Calculated properties

compound	space group	case	method	remark	result
orthorhombic Al9Nb2Ti	Fmmm	-	r²SCAN	-	electronic DOS in a window of about ±0.4 eV centered on the Fermi energy 0.271 states/eV per atom
wurtzstannite copper zinc silicon selenide	-	substitutional nickel on the copper site (Ni(Cu)), 1 in 8	r²SCAN	-	M_tot per cell 1 μB; largest single-site spin moment (m_max) 0.870 μB
rhombohedral Ni4Ti3	R-3	-	GGA-PBEsol	-	electronic DOS in a window of about ±0.4 eV centered on the Fermi energy 0.886 states/eV per atom
monoclinic HfSSe	C2/m	sheet, 3 layers	mTASK	-	E_vac − E_VBM 6.23 eV
BeZnTe2	Pmn21	-	GGA-PBEsol	-	bulk modulus 55 GPa
monoclinic NbTa6	C2/m	(100) face, 15.4 Å film	GGA-PBEsol	-	electronic DOS in a window of about ±0.2 eV centered on the Fermi energy 1.260 states/eV per atom
triclinic MnI4	P-1	neutral native manganese interstitial (Mn(i)), 30-atom cell, Mn-rich	optB88-vdW	doubtful: it includes the strain energy of another functional's geometry	formation energy E_f -1.38 eV
rhombohedral Sn2HfSe6	R-3	substitutional tellurium on the selenium site (Te(Se)), 1 in 24	MS-PBEl	doubtful: it includes the strain energy of another functional's geometry	energy of substitution 0.47 eV